First-principles data

FeSb2O6 (#71) by r2SCAN+U -> cell volume per atom 12.0 Å³/atom
ZnAs2O4 (#135) by r2SCAN meta-GGA -> theoretical E_g (direct) 3.45 eV
α-NaBH4 (F-43m) by DFT (PBE) -> density 1.09 g/cm3, energy relative to competing phases 11 meV per atom, cohesive energy E_c 3.05 eV/atom; vs expt.: NaBH4 (face-centred cubic, Fm-3m): density 1.074 g/cm³
TaVP (#62) by r2SCAN meta-GGA -> shear modulus μ 124 GPa, Young's modulus (Y) 319 GPa
YMnPt (#189) by r2SCAN meta-GGA -> formation energy -0.90 eV/atom
La3Cu3Bi4 (I-43d) by HSE06 hybrid DFT -> theoretical band gap 0.54 eV
FePS3 (C2/m) by r2SCAN+rVV10 -> density 3.13 g/cm3; vs expt.: density 3.1 g/cm³ (X-ray density, X-ray diffraction)
TiVCrAl (F-43m) by r2SCAN+rVV10 -> largest atom-resolved magnetic moment 2.95 μB, saturation magnetisation μ_0M_s 0.00 T, magnitude of the spin polarization at the Fermi level 100 %
S2I6O7Cl4 (P1) by r2SCAN+D4 -> density 3.39 g/cm3
NiMnS2 (R-3m) by r2SCAN meta-GGA -> cell volume per atom 16.2 Å³/atom
LiAlSi2O6 (#21) by r2SCAN+rVV10 -> theoretical E_g (direct) 5.88 eV
Fe5Si3 (#166) by r2SCAN meta-GGA -> largest atom-resolved magnetic moment 2.87 μB, saturation magnetisation μ_0M_s 0.00 T, magnitude of the spin polarization at the Fermi level 0.0 %, energetic preference for ferromagnetism over the lowest-lying alternative ordering -21 meV per magnetic atom; vs expt.: Fe5Si3 (D8_8 (Mn5Si3 type), P63/mcm): ordered moment 1.55 μB (for Fe, 0 K, 6g site); Fe5Si3 (P63/mcm): saturation magnetisation 0.75 T